First-principles data

Compound & Space group & Case & Theory & Result \\
\hline
cubic V6AsP & F4132 & - & DFT (r2SCAN) & bulk modulus B0 216 GPa \\
monoclinic La2NiRuO6 & P21/c & - & DFT (r2SCAN) & stabilisation energy of spiral magnetic order with respect to the lowest-energy collinear order 0.0 meV per magnetic atom; spin-spiral twist rate q 0 ° per nm; deviation from collinearity of the nearest mutually rotated spins in the spin spiral 0.00 deg; fraction of the spin-twist energy cost canceled by competing exchange interactions 85 % \\
orthorhombic Ta2ON2 & Pca21 & - & DFT (r2SCAN) & density ρ 11.92 g/cm3; formation energy with respect to competing phases 58 meV/atom; energy of cohesion 7.46 eV per atom; electronic DOS g(EF) 0.01 per eV per atom \\
monoclinic K3AlTa4Si2O17 & C2/m & - & hybrid DFT (HSE06) & calculated minimum direct energy gap 3.99 eV \\
rhombohedral NbSiSe3 & R-3 & bands: r2scan, kelvin: 600 & r²SCAN+DMFT on the frontier bands at 600 K & instantaneous m_loc along one axis (DMFT, frontier bands) 1.53 μB \\
tetragonal ZrRh2Pt & P4/mmm & - & DFT (r2SCAN) & bulk modulus B0 237 GPa \\
orthorhombic Cr2Si & Cmcm & - & DFT (r2SCAN) & density ρ 5.81 g/cm3; formation energy with respect to competing phases 69 meV/atom; energy of cohesion 4.01 eV per atom; electronic DOS g(EF) 0.47 per eV per atom \\
cubic Ru3Ge7 & Im-3m & - & DFT (r2SCAN) & net magnetization 0.00 μB/atom \\